When LaY3Hf3N8 in Cmc21 is calculated with a learned potential, on a structure that the potential relaxed and DFT didn't, the equilibrium volume V_0 from ML force field relaxation only (no DFT relaxation) is 13.73 Å³/atom, the energy of formation ΔE_f from a machine-learned interatomic potential at the geometry optimized with that potential rather than DFT is -1.834 eV atom⁻¹ and the MLIP energy above competing phases (MLIP-relaxed structure, no DFT relaxation) is 26 meV/atom.

We ran r²SCAN+rVV10 on Zr14NbAg2Hg2Sn in P4_2/m and found that its calculated E_gap is 0.00 eV.

We ran DFT-r2SCAN on GeSi2O6 in C2/c and found that its atomic volume is 12.8 Å³/atom.

We ran r²SCAN+rVV10 on a TiTa3S6(210) slab in Pmma and found that its surface energy is 1.34 J m-2.

We ran DFT-HSE06 on K24Mg3AlI32 in Fm-3m and found that its calculated E_gap is 1.44 eV.

We ran r²SCAN+U on AlWO4 in P2_1/c and found that its ρ is 7.72 g/cm³ and its E_compound − E_competing phases is 48 meV/atom. As measured, AlWO4 (C2/m) has a density of 7.69 g/cm³ (single crystal).

We ran DFT-r2SCAN on LaAlN2 in P2_1/c and found that its ρ is 5.46 g/cm³, its E_compound − E_competing phases is 60 meV/atom and its atomization energy per atom is 5.81 eV atom⁻¹.

We ran DFT-r2SCAN on AgNb2Se4 in Pnnm and found that its ρ is 6.59 g/cm³, its E_compound − E_competing phases is 34 meV/atom, its atomization energy per atom is 4.52 eV atom⁻¹ and its density of states at the Fermi level is 0.50 per eV per atom.